* Nb2AuC (R-3m), Cu substituting for Au, 1 in 7: PBEsol density of states within about 0.4 eV of the Fermi level 0.509 states/eV per atom
* InAgPdRh (F-43m), Li replacing Pd (LiPd), sublattice concentration 1/8: vdW-DF3-opt2 density of states within about 0.4 eV of the Fermi level 0.345 states/eV per atom
* Rh6NbHf (P4/mmm): r2SCAN density of states within about 0.4 eV of the Fermi level 0.691 states/eV per atom, energy of mixing from NbRh3 and HfRh3 in the Pm-3m structure -10.84 meV/atom
* In2Ag5Au (Pbam), neutral In vacancy defect (VIn), cell size N_atoms = 32: mBEEF density of states within about 0.4 eV of the Fermi level 0.281 states/eV per atom
* AgLa6Mg5 (Cmmm), neutral Ag antisite on the La site (AgLa) (14-fold site), cell size N_atoms = 36: HSE12s density of states within about 0.4 eV of the Fermi level 0.899 states/eV per atom
* Ba2Pd6BAs (C2/m), neutral Pd vacancy, 30-atom cell: HSE06 density of states within about 0.4 eV of the Fermi level 0.371 states/eV per atom
* Ca6O5F (C2/m), S replacing O (SO) (site 3 of 3), sublattice concentration 1/15: LDA density of states within about 0.4 eV of the Fermi level 0.199 states/eV per atom
* MgIrRhAl (F-43m): HISS density of states within about 0.4 eV of the Fermi level 0.218 states/eV per atom
* InAgMg2Ba (I4mm), Zn replacing Ag (ZnAg), with 11.1% zinc: r2SCAN density of states within about 0.4 eV of the Fermi level 0.639 states/eV per atom
* Al7Cu2Co5 (P4/mmm), Ir replacing Co (IrCo) (site 2 of 3), with 10% iridium: r2SCAN density of states within about 0.4 eV of the Fermi level 0.363 states/eV per atom
* Cr4ZnCuS8 (I-4m2): r2SCAN density of states within about 0.4 eV of the Fermi level 0.311 states/eV per atom, spin polarisation near the Fermi level 75.56 %, largest spin moment on one atom 2.851 μB
* D024 Pt3Ti (P63/mmc), vanadium replacing Ti (site 2 of 2), sublattice concentration 1/8: r2SCAN density of states within about 0.4 eV of the Fermi level 0.547 states/eV per atom, spin polarisation near the Fermi level 18.37 %, net spin moment of the cell 1.673 μB, largest spin moment on one atom 1.764 μB
* Zn2Au2MgBa (C2/m): PBEsol density of states within about 0.4 eV of the Fermi level 0.452 states/eV per atom
* Zn4La2MgSi3 (C222), Sb replacing Si (SbSi) (4-fold site), sublattice concentration 1/9: r2SCAN (remark: doubtful) density of states within about 0.4 eV of the Fermi level 0.350 states/eV per atom
* Nb3TaTiC4 (Cm): r2SCAN density of states within about 0.4 eV of the Fermi level 0.399 states/eV per atom, energy of mixing from TiNb4C4 and TiTa4C4 in the I4/m structure -1.401 meV/atom
* Sc3Hf2ZrN6 (C2/m): r2SCAN density of states within about 0.4 eV of the Fermi level 0.230 states/eV per atom
* Al8Ga6Ba4SiGe (I-42m): r2SCAN+D3(BJ) (remark: doubtful) density of states within about 0.4 eV of the Fermi level 0.195 states/eV per atom
* 6R-TaS2 (R3m), Na substituting for Ta (site 2 of 2), 1 in 8: r2SCAN+rVV10 density of states within about 0.4 eV of the Fermi level 0.464 states/eV per atom
* TaHf3S7Se (P3m1), Br replacing S (BrS) (site 4 of 7), sublattice concentration 1/28: LDA (remark: doubtful: the average over energy may be far from the value at the Fermi level itself, and can even change the other way) density of states within about 0.4 eV of the Fermi level 0.187 states/eV per atom
* Cd2SrGe2 (I4/mmm), Sb replacing Ge (SbGe), sublattice concentration 1/10: r2SCAN-L density of states within about 0.4 eV of the Fermi level 0.363 states/eV per atom
* NiRh2Se6 (P-1): PBEsol density of states within about 0.4 eV of the Fermi level 0.424 states/eV per atom
* TiZrSe2Te2 (Pm): rVV10 density of states within about 0.4 eV of the Fermi level 0.440 states/eV per atom
* Nb2IrSi2 (C2/m), neutral H interstitial, 30-atom cell: PBEsol density of states within about 0.4 eV of the Fermi level 0.471 states/eV per atom
* Ba2Pd4Zn3Ga (P-4m2), neutral Zn vacancy (4-fold site), 30-atom cell: HSE06 density of states within about 0.4 eV of the Fermi level 0.366 states/eV per atom
* Na3B20 (P2/m), F replacing B (FB) (site 2 of 6), sublattice concentration 1/40: SG4 density of states within about 0.4 eV of the Fermi level 0.086 states/eV per atom
* Au2Ag7 (P-31m), Ni substituting for Au, 16.7% Ni: vdW-DF (remark: doubtful) density of states within about 0.4 eV of the Fermi level 0.298 states/eV per atom
* SnNbK2O6 (Fm-3m), neutral Nb vacancy defect (VNb), cell size N_atoms = 40: PBEsol density of states within about 0.4 eV of the Fermi level 0.833 states/eV per atom
* Al2Hf3 (P42/mnm): mBEEF density of states within about 0.4 eV of the Fermi level 0.893 states/eV per atom
* TaRuPtPd (Pmmm), neutral Pt-on-Ta antisite, 32-atom cell: r2SCAN density of states within about 0.4 eV of the Fermi level 0.779 states/eV per atom
* Mo6WNb (P4/mmm), neutral Nb antisite on the W site (NbW), cell size N_atoms = 32: PBEsol density of states within about 0.4 eV of the Fermi level 0.499 states/eV per atom
* Ag2CaSr (P4/mmm), K replacing Sr (KSr), sublattice concentration 1/8: HSE06 density of states within about 0.4 eV of the Fermi level 0.585 states/eV per atom
* FeMn3Y2Si4 (P-4m2), Co replacing Fe (CoFe), sublattice concentration 1/4: r2SCAN (remark: doubtful) density of states within about 0.4 eV of the Fermi level 0.503 states/eV per atom, spin polarisation near the Fermi level -11.77 %, net spin moment of the cell 31.27 μB, largest spin moment on one atom 2.722 μB